{"formula": "WFeP", "sg": "P-62m", "xc": "r²SCAN", "maximum local magnetic moment [Bohr magnetons]": 1.40, "net magnetization [T]": 0.00, "modulus of the electron spin polarization P(E_F) [%]": 0.00, "lowest energy among non-FM spin configurations, referenced to FM [meV per magnetic atom]": -18.4}
{"formula": "CoMoNi2O6", "sg": "Pna21", "xc": "r2SCAN+U", "maximum local magnetic moment [Bohr magnetons]": 2.45, "net magnetization [T]": 0.00, "lowest energy among non-FM spin configurations, referenced to FM [meV per magnetic atom]": -25}
{"formula": "CrMn2S6Sb", "sg": "C2/c", "xc": "r2SCAN+U+rVV10", "remark": "the magnetic order is undecided", "maximum local magnetic moment [Bohr magnetons]": 4.27, "net magnetization [T]": 0.17, "modulus of the electron spin polarization P(E_F) [%]": 100, "lowest energy among non-FM spin configurations, referenced to FM [meV per magnetic atom]": -10}
{"formula": "CoMnPt", "sg": "Cm", "xc": "r²SCAN", "remark": "the magnetic order is undecided", "maximum local magnetic moment [Bohr magnetons]": 4.00, "net magnetization [T]": 0.00, "modulus of the electron spin polarization P(E_F) [%]": 0.00}
{"formula": "Mn2Rh2S5", "sg": "P63/mmc", "xc": "r2SCAN+rVV10", "maximum local magnetic moment [Bohr magnetons]": 3.65, "net magnetization [T]": 0.00, "modulus of the electron spin polarization P(E_F) [%]": 0.00, "lowest energy among non-FM spin configurations, referenced to FM [meV per magnetic atom]": -72}
{"formula": "As8Mn7Ni8Ta", "sg": "Pmm2", "xc": "r²SCAN", "maximum local magnetic moment [Bohr magnetons]": 3.89, "net magnetization [T]": 0.97, "modulus of the electron spin polarization P(E_F) [%]": 100, "lowest energy among non-FM spin configurations, referenced to FM [meV per magnetic atom]": 23}
{"formula": "Mn3Nb12W", "sg": "Fm-3", "xc": "r²SCAN", "maximum local magnetic moment [Bohr magnetons]": 3.54, "net magnetization [T]": 0.27, "modulus of the electron spin polarization P(E_F) [%]": 6, "lowest energy among non-FM spin configurations, referenced to FM [meV per magnetic atom]": 15}
{"formula": "CoSO3·5H2O", "sg": "P1", "xc": "r2SCAN+rVV10", "remark": "the magnetic order is undecided", "maximum local magnetic moment [Bohr magnetons]": 2.59, "net magnetization [T]": 0.22, "lowest energy among non-FM spin configurations, referenced to FM [meV per magnetic atom]": 0.0}
{"formula": "CoCu3Fe8O16", "sg": "Pmna", "xc": "r²SCAN", "maximum local magnetic moment [Bohr magnetons]": 3.79, "net magnetization [T]": 0.16, "lowest energy among non-FM spin configurations, referenced to FM [meV per magnetic atom]": -261}
{"formula": "TlNiInI6", "sg": "P-1", "xc": "r2SCAN+U+rVV10", "remark": "the magnetic order is undecided", "maximum local magnetic moment [Bohr magnetons]": 1.52, "net magnetization [T]": 0.06, "lowest energy among non-FM spin configurations, referenced to FM [meV per magnetic atom]": -1}
{"formula": "BaCu4N2", "sg": "P-1", "xc": "r²SCAN", "maximum local magnetic moment [Bohr magnetons]": 0.22, "net magnetization [T]": 0.00, "modulus of the electron spin polarization P(E_F) [%]": 0.00, "lowest energy among non-FM spin configurations, referenced to FM [meV per magnetic atom]": -35}
{"formula": "LiO7P2V", "sg": "C2", "xc": "r2SCAN+U", "remark": "the magnetic order is undecided", "maximum local magnetic moment [Bohr magnetons]": 1.55, "net magnetization [T]": 0.20, "lowest energy among non-FM spin configurations, referenced to FM [meV per magnetic atom]": 0.0}
{"formula": "HfLa2O7Tc", "sg": "C2221", "xc": "r²SCAN", "maximum local magnetic moment [Bohr magnetons]": 1.57, "net magnetization [T]": 0.00, "lowest energy among non-FM spin configurations, referenced to FM [meV per magnetic atom]": -45}
{"formula": "BFe9", "sg": "P63/mmc", "xc": "r²SCAN", "maximum local magnetic moment [Bohr magnetons]": 2.78, "net magnetization [T]": 2.37, "modulus of the electron spin polarization P(E_F) [%]": 21, "lowest energy among non-FM spin configurations, referenced to FM [meV per magnetic atom]": 63}
{"formula": "AlFeO3", "sg": "C2/m", "xc": "r2SCAN+U", "maximum local magnetic moment [Bohr magnetons]": 3.73, "net magnetization [T]": 0.00, "lowest energy among non-FM spin configurations, referenced to FM [meV per magnetic atom]": -162, "lab value": "AlFeO3 (orthorhombic, Pna21): saturation moment per atom = 0.08 μB (powder, approximate, spontaneous magnetization per Fe)"}
{"formula": "Pt2IrO6", "sg": "P21/c", "xc": "r²SCAN", "maximum local magnetic moment [Bohr magnetons]": 0.25, "net magnetization [T]": 0.00, "modulus of the electron spin polarization P(E_F) [%]": 0.00, "lowest energy among non-FM spin configurations, referenced to FM [meV per magnetic atom]": -12}